- Ca$_2$SeH$_2$ (space group I4/mmm): HSE06 hybrid DFT density 3.169 g/cm^3, mean nearest-neighbour distance 2.456 Å, lattice parameter a 3.749 Å, unit-cell edge length c 12.02 Å, mean bond length between the Ca site and its 4 nearest neighbours 2.282 Å
- CaCdBr2 (space group R-3m): r2SCAN meta-GGA density 3.428 g/cm^3, mean nearest-neighbour distance 3.211 Å, lattice parameter a 4.187 Å, unit-cell edge length c 29.90 Å, mean bond length between the Cd site and its 12 nearest neighbours 4.176 Å
- VAu5 (space group P4/mmm): r2SCAN meta-GGA (remark: not the ground state; doubtful) density 17.06 g/cm^3, mean nearest-neighbour distance 2.798 Å, lattice parameter a 2.856 Å, unit-cell edge length c 12.36 Å, mean bond length between the Au site and its 12 nearest neighbours 2.896 Å
- ScHfN (space group P3m1): DFT (PBEsol) density 8.536 g/cm^3, mean nearest-neighbour distance 2.213 Å, lattice parameter a 3.193 Å, unit-cell edge length c 5.232 Å, mean bond length between the Hf site and its 3 nearest neighbours 2.213 Å
- NiPtAl$_2$ (space group P4/mmm): r2SCAN meta-GGA density 9.680 g/cm^3, mean nearest-neighbour distance 2.586 Å, lattice parameter a 4.060 Å, unit-cell edge length c 3.202 Å, mean bond length between the Ni site and its 8 nearest neighbours 2.586 Å
- InGa$_2$P$_2$As (space group Cm): r2SCAN meta-GGA density 4.751 g/cm^3, mean nearest-neighbour distance 2.406 Å, lattice parameter a 13.27 Å, lattice parameter b 4.003 Å, unit-cell edge length c 5.688 Å, β (conventional cell) 115.2 degrees
- strontium oxide (SrO) (space group P6$_3$/mmc): r2SCAN meta-GGA density 4.211 g/cm^3, mean nearest-neighbour distance 2.471 Å, lattice parameter a 4.279 Å, unit-cell edge length c 5.153 Å, mean bond length between the Sr site and its 5 nearest neighbours 2.513 Å; vs measured: SrO (rock salt, Fm-3m): density 5.009 g/cm³ (298 K, X-ray density)
- ordered BaSr$_{0.5}$Ca$_{3.5}$Zn (space group I4mm): r2SCAN meta-GGA density 2.636 g/cm^3, mean nearest-neighbour distance 3.572 Å, lattice parameter a 5.512 Å, unit-cell edge length c 32.08 Å, mean bond length between the Zn site and its 8 nearest neighbours 3.266 Å
- RaSrF$_2$ (space group R$\bar{3}$m): r2SCAN meta-GGA density 4.825 g/cm^3, mean nearest-neighbour distance 2.517 Å, lattice parameter a 4.580 Å, unit-cell edge length c 19.98 Å, mean bond length between the Ra site and its 6 nearest neighbours 2.795 Å
- BePb$_3$S$_4$ (space group C2/m): DFT (PBEsol) density 6.371 g/cm^3, mean nearest-neighbour distance 2.412 Å, lattice parameter a 15.06 Å, lattice parameter b 4.194 Å, unit-cell edge length c 6.410 Å, β (conventional cell) 102.3 degrees
- AgCu$_2$AlO$_4$ (space group I$\bar{4}$2m): r2SCAN meta-GGA density 6.030 g/cm^3, mean nearest-neighbour distance 1.907 Å, lattice parameter a 5.129 Å, unit-cell edge length c 6.825 Å, mean bond length between the Cu site and its 4 nearest neighbours 1.963 Å
- Pb3HgS4 (space group P4/mmm): r2SCAN meta-GGA density 7.773 g/cm^3, mean nearest-neighbour distance 2.806 Å, lattice parameter a 4.183 Å, unit-cell edge length c 11.60 Å, mean bond length between the Hg site and its 6 nearest neighbours 2.879 Å